| crystal | symmetry | theory | result |
|---|---|---|---|
| 6R-tantalum disulfide | - | optB88-vdW | average DOS within approximately ±0.4 eV of the Fermi level 0.526 states/eV per atom |
| Ta3WMo2 | Cmmm | DFT-PBEsol | elastic Debye temperature θD 307.5 K |